Simulation summary

Q: What does DFT (PBEsol) give for orthorhombic Ac4Cu2Ag2O4SeS3 [No. 42]?
A: The CBM effective mass is 0.27 m0.

Task: estimate the DFT-LDA result for tetragonal YbPd2Pt [No. 123] (remark: 4f levels left out).
Answer: calculated band-gap energy 0.00 eV